DFT results

CsNbN2 (space group Fd-3m), temperature: 600, bands: hse06, doping: 21 by Boltzmann transport at a constant relaxation time (r²SCAN's bands fitted to HSE06's, with spin-orbit coupling) -> thermoelectric power for 10²¹ electrons/cm³ at 600 K assuming a constant relaxation time -74 uV/K, m*_cond (n-type, n = 10²¹ cm⁻³, T = 600 K) 0.78 m_e, n-type Fermi surface complexity factor Nv*K* (10²¹ cm⁻³, 600 K) 2.1, (S²σ)_max for electron doping (CRTA, τ = 10 fs, T = 600 K) 15.4 μW/(cm K²), maximum n-type power factor along the best axis at 600 K (τ = 10 fs) 15.4 μW/(cm K²), ratio of the maximum n-type power factor along the best axis to the worst-axis power factor at the same carrier concentration and 600 K 1.0
BaMgSn (space group P4/nmm) by r²SCAN -> D_calc 4.67 g/cc, atomisation energy per atom 3.03 eV/atom, density of states at the Fermi energy 0.09 per eV per atom